Simulation summary

Cs3Li3P2 (R-3m, rhombohedral) / PBEsol / E_f: -0.43 eV per atom
CdGa2GeO6 (P-3m1, trigonal) / r²SCAN+D3(BJ) / E_f: -1.67 eV per atom
W3Mo5 (Im-3m, cubic) / r²SCAN+SOC (remark: doubtful: it includes the strain energy of another functional's geometry) / E_f: 0.00 eV per atom
ZrV2N3 (R32, rhombohedral) / PBEsol (remark: doubtful: two programs disagree under PBEsol) / E_f: -1.34 eV per atom
Li2Cu3Ni3 (Fmmm, orthorhombic) / PET-OMat-S (machine-learned potential) / E_f: -0.01 eV per atom
AlB2P2As (Imm2, orthorhombic) / HSE06 / E_f: -0.25 eV per atom
Ba4Y3LuO10 (Cm, monoclinic) / PBEsol / E_f: -3.16 eV per atom
Hf2ZrS4Se2 (P3m1, trigonal) / rVV10 / E_f: -1.56 eV per atom
Al3Ga2N4P (Imm2, orthorhombic) / r2SCAN / E_f: -0.96 eV per atom
NbCu2Al3 (P4/mmm, tetragonal) / r2SCAN / E_f: -0.25 eV per atom
Ca2MgS3 (P-3m1) / PBEsol / E_f: -1.95 eV per atom
Au2Ag3 (R-3m, rhombohedral) / PBEsol / E_f: -0.04 eV per atom